Calculated properties

When EuGaGe (P-3m1) is calculated with r²SCAN, the ΔHf is -0.69 eV per atom.

When Na2Au3Tl (R-3m) is calculated with GGA-PBE, the ΔHf is -0.25 eV per atom.

We ran r²SCAN+rVV10 on Ba2Cu4O5Br2 (I4/m) and found that its ΔHf is -1.53 eV per atom.

We ran r²SCAN on Fe2O2F (C2/c) and found that its ΔHf is -1.83 eV per atom.